DFT results

La3V2N6 (I4/mmm)
functional: r2SCAN meta-GGA
bulk modulus: 163 GPa

MgNi2F6 (P-31m), (10-12) slab
functional: r²SCAN+U+rVV10
specific surface energy: 1.0 J/m^2

AlHfF7 (P21/c), (010) surface
functional: r2SCAN meta-GGA
specific surface energy: 0.9 J/m^2

LaWB4 (Cmmm), (110) slab
functional: r²SCAN+rVV10
work function φ: 3.5 eV

BiCu16Zn7AlGe7S32 (P-42m)
functional: B3LYP
mass density: 4.16 g/cm^3

Ra2MgH2O2 (I4/mmm)
functional: HSE06 hybrid DFT
ΔEf: -1.6 eV/atom

BiTe2 (R-3m)
functional: rev-vdW-DF2
volume per atom: 34 A^3/atom

Na2MgGeO4 (Pc)
functional: r2SCAN meta-GGA
ΔEf: -2.2 eV/atom

RaGe (P2_12_12_1)
functional: r2SCAN meta-GGA
calculated energy gap: 0.1 eV

Mg10Sb2Te7 (I-4m2)
functional: r²SCAN+rVV10
ΔEf: -0.9 eV/atom

Sr3MgAu5 (Pmmn)
functional: r2SCAN meta-GGA
ΔEf: -0.8 eV/atom

Y5ZrAl3Si6 (Cmmm)
functional: r2SCAN meta-GGA
bulk modulus: 99 GPa

ReGeSb (P4/nmm)
functional: DFT (PBEsol)
volume per atom: 18 A^3/atom

RbY3Hf2O9 (P21/m)
functional: DFT (PBEsol)
mass density: 6.81 g/cm^3
decomposition energy ΔEd (compound minus competing phases): 58 meV/atom

NiSn (P6_3/mmc), (10-10) slab
functional: the study of adsorption in HSE06 (starting from r²SCAN's structures)
hybrid-DFT (HSE06) adsorption energy for *H: -0.56 eV

NpS2 (P-3m1)
functional: r²SCAN+rVV10
ΔEf: -1.7 eV/atom